First-principles data

rev-vdW-DF2 run on amorphous SiO2 with 4.1 OH/nm², band of the Si-O stretch of OH bonded to Si (the lower in wavenumber of 2 such; one mode per cell) at the reacting site before the step O-SiHCl2* + H2O → O-SiHCl(OH)* + HCl (earlier: SiHCl3 binds at O-H and loses Cl as HCl), 1.5 nm² surface cell (remark: such values missed their lab check in r2SCAN+rVV10; one small patch, and a learned potential made the glass) finished: harm. freq. = 910 cm⁻¹